Simulation summary

| crystal | symmetry | functional | remark | result |
|---|---|---|---|---|
| Al2Fe3Ge | R-3m, #166 | DFT-PBEsol | not the ground state | density of states within about 0.2 eV of the Fermi level 0.503 states/eV per atom; spin polarisation near the Fermi level -23.07 %; largest spin moment on one atom 1.568 μB; magnetocrystalline anisotropy (positive for an easy axis) 0.135 meV/atom; magnetocrystalline anisotropy per volume (positive for an easy axis) 1.712 MJ/m³; orbital moment of the most magnetic element 0.055 μB |
| BaZnPb6 | P4/mmm, #123 | mTASK | - | density of states within about 0.2 eV of the Fermi level 0.361 states/eV per atom |
| MgTi3Fe4 | R-3m | rMS-RPBEl | doubtful | density of states within about 0.2 eV of the Fermi level 0.917 states/eV per atom; spin polarisation near the Fermi level -27.15 %; largest spin moment on one atom 1.914 μB |
| W5Cu | P4/mmm | r2SCAN+rVV10 | - | density of states within about 0.2 eV of the Fermi level 0.525 states/eV per atom |
| CaAuAs | P-6m2 | HSE12 | - | density of states within about 0.2 eV of the Fermi level 0.151 states/eV per atom; mean Fermi velocity 6.192 10⁵ m/s |
| MgZrCd | P4/nmm, #129 | DFT (LDA) | - | density of states within about 0.2 eV of the Fermi level 0.565 states/eV per atom |
| Ni3Al4 | R-3m, #166 | optB88-vdW | - | density of states within about 0.2 eV of the Fermi level 0.488 states/eV per atom |
| CaTlO3 | Pm-3m, #221 | DFT-PBEsol | - | density of states within about 0.2 eV of the Fermi level 0.229 states/eV per atom; shear modulus (Hill average) 41.86 GPa; Young's modulus (Hill average) 112.4 GPa; elastic constant C11 227.2 GPa; elastic constant C12 64.30 GPa; elastic constant C44 25.90 GPa |